DFT results

* wurtzite AlN with Gd on 16.7% of the cation sites, (0001) film at 0% biaxial strain, one quasi-random Al40Gd8N48 cell: HSE06 on r2SCAN+rVV10 geometries (remark: this method missed its lab check; 4f levels left out) calculated band gap (counting any defect levels) 4.5 eV
* Al₀.₇₅Sc₀.₂₅N (wurtzite), O content 6.25% of anion sites, compensating cation vacancies 2.08% of cation sites, (0001) film, -3% biaxial strain, one Al₃₅Sc₁₂N₄₅O₃ SQS: HSE06 on r2SCAN+rVV10 geometries (remark: this method missed its lab check) calculated band gap (counting any defect levels) 4.6 eV
* antipolar orthorhombic (Pbca) Hf0.5Zr0.5O2, clamped to the polar phase's (001) plane at +1% biaxial strain, in its own lowest orientation, one quasi-random Hf16Zr16O64 cell: HSE06 on r2SCAN+rVV10 geometries (remark: not checked against measurements) calculated band gap 5.6 eV
* Ti-substituted Pca2₁ HfO₂, 3.12% of cation sites, σ = 0, one Hf₃₁TiO₆₄ SQS supercell, coherent polarization reversal with polar/spacer layer exchange: HSE06 on r2SCAN+rVV10 geometries calculated band gap (at the transition state) 5.2 eV
* wurtzite GaN alloyed with Sc at 25% of the cation sites, 0 GPa, one Ga₃₆Sc₁₂N₄₈ quasirandom supercell, spatially uniform +P to −P switching through P6_3/mmc: HSE06 on r2SCAN+rVV10 geometries calculated band gap (at the transition state) 2.8 eV
* rutile (100) TiO₂/SiO₂ SL, 1/3 cation-plane stacking, zero stress, P2/m symmetry: HSE06 on r2SCAN+rVV10 geometries (remark: not checked against measurements) calculated band gap 2.8 eV
* wurtzite-structure AlN containing 4.17 at.% beryllium and 4.17 at.% germanium relative to total cations, unstressed, disorder represented by a single Al₄₄Be₂Ge₂N₄₈ quasirandom cell: HSE06 (remark: this method missed its lab check) calculated band gap (counting any defect levels) 5.3 eV
* wurtzite-structure ZnO containing 4.17 at.% lithium and 4.17 at.% indium relative to total cations, unstressed, disorder represented by a single Zn₄₄Li₂In₂O₄₈ quasirandom cell: HSE06 (remark: this method missed its lab check) calculated band gap (counting any defect levels) 2.4 eV
* tetragonal (P42/nmc) ZrO2 with Y on 6.25% of the cation sites and compensating vacancies on 1.56% of the O sites, clamped to the polar phase's (111) plane at +2% biaxial strain, in its own lowest orientation, one quasi-random Zr30Y2O63 cell: PBEsol (remark: not checked against measurements; the tetragonal cell is distorted, and is tetragonal only on average) calculated band gap (counting any defect levels) 4.0 eV
* Hf-substituted perovskite SrTiO₃ (1 Hf on Ti sites per 4 formula units), (001)-oriented film under 0% biaxial strain, space group P1: HSE06 on r2SCAN+rVV10 geometries (remark: not checked against measurements; for one orientation of the dopants) calculated band gap 3.8 eV
* Ga₀.₇₅Sc₀.₂₅N with 2.08% cation-site Lu doping in the layered-hexagonal (h-BN-type) phase, layers held planar, unstressed, disorder represented by a single Ga₃₅Sc₁₂LuN₄₈ quasirandom cell: r2SCAN+rVV10 (remark: the same calculation in HSE06 missed its lab check) calculated band gap (counting any defect levels) 2.0 eV
* a stack of α-In2Se3-type In2S3 (fourfold side down), α-In2Se3-type In2S3 (fourfold side up) and α-In2Se3-type In2S3 (fourfold side down) (bottom to top) in AbBcA BcAaB AbBcA stacking, sites lettered from the bottom, anions in capitals: HSE06 on r2SCAN+rVV10 geometries (remark: not checked against measurements) calculated band gap 1.8 eV
* HfO₂, polar orthorhombic phase (Pca21), film orientation (111), +3% biaxial strain, lowest unconstrained path located for switching 32 formula units: HSE06 on r2SCAN+rVV10 geometries calculated band gap (at the transition state) 6.0 eV
* wurtzite GaN alloyed with Nd at 4.17% of the cation sites, unstressed, disorder represented by a single Ga₄₆Nd₂N₄₈ quasirandom cell: HSE06 on r2SCAN+rVV10 geometries (remark: this method missed its lab check; 4f levels left out) calculated band gap (counting any defect levels) 3.2 eV
* tetragonal (P42/nmc) ZrO₂:Mg with Mg at a cation-site fraction of 6.25% and compensating V_O at an O-site fraction of 3.12%, Zr₃₀Mg₂O₆₂ SQS supercell, one configuration, matched to the polar phase's (001) plane at -2% biaxial strain, own lowest-energy orientation: r2SCAN+rVV10 (remark: not checked against measurements) calculated band gap (counting any defect levels) 4.4 eV
* wurtzite AlN with Be on 25% of the cation sites and Sn on 25% of the cation sites, stress-free, one quasi-random Al24Be12Sn12N48 cell: PBEsol (remark: the same calculation in HSE06 missed its lab check) calculated band gap (counting any defect levels) 1.6 eV
* Ruddlesden-Popper Sr₄Ti₃O₁₀ with 4 Sr replaced by Ca per 2 formula units, lowest arrangement found, stress-free, space group Aea2: r2SCAN+rVV10 (remark: not checked against measurements; the Ruddlesden-Popper cell can't hold tilts that may lower it) calculated band gap 2.4 eV
* (In, Sb) co-doped rutile TiO₂ with 4 In and 4 Sb on Ti sites in 8 formula units, lowest-energy config. found, stress = 0, SG P4̄21m: DD-PBE0 on r2SCAN+rVV10 geometries (remark: not checked against measurements) calculated band gap 2.9 eV
* C-substituted Hf₀.₅Zr₀.₅O₂ with the tetragonal P42/nmc structure and an C cation fraction of 6.25%, unstressed, disorder represented by a single Hf₁₅Zr₁₅C₂O₆₄ quasirandom cell: r2SCAN+rVV10 (remark: not checked against measurements; the tetragonal cell is distorted, and is tetragonal only on average) calculated band gap (counting any defect levels) 4.4 eV
* 5-layer stack of WS2 in AbA CaC AbA BaB AbA stacking, site order: bottom to top, uppercase = anion: HSE06 on r2SCAN+rVV10 geometries (remark: not checked against measurements) calculated band gap 1.7 eV
* cation-anion co-doped m-Hf₀.₅Zr₀.₅O₂ (P21/c), Gd on 6.25% of cation sites, F on 3.12% of anion sites, unstressed, disorder represented by a single Hf₁₅Zr₁₅Gd₂O₆₂F₂ quasirandom cell: HSE06 on r2SCAN+rVV10 geometries (remark: not checked against measurements; 4f levels left out) calculated band gap (counting any defect levels) 5.5 eV
* tetragonal (P42/nmc) Hf₀.₅Zr₀.₅O₂:Dy with Dy at a cation-site fraction of 18.8% and compensating V_O at an O-site fraction of 4.69%, unstressed, disorder represented by a single Hf₁₃Zr₁₃Dy₆O₆₁ quasirandom cell: HSE06 (remark: not checked against measurements; the tetragonal cell is distorted, and is tetragonal only on average; nearer to cubic than to tetragonal; 4f levels left out) calculated band gap (counting any defect levels) 5.6 eV
* HfO₂:In (Pca2₁, 6.25% cation-site substitution, 1.56% of O sites vacant for charge balance), (001) film, 0% biaxial strain, one Hf₃₀In₂O₆₃ SQS: r²SCAN (remark: not checked against measurements) calculated band gap (counting any defect levels) 4.0 eV
* Sn-substituted Pbca ZrO₂ (antipolar orthorhombic), Sn/(all cations) = 12.5%, unstressed, disorder represented by a single Zr₂₈Sn₄O₆₄ quasirandom cell: PBEsol (remark: not checked against measurements) calculated band gap (counting any defect levels) 3.6 eV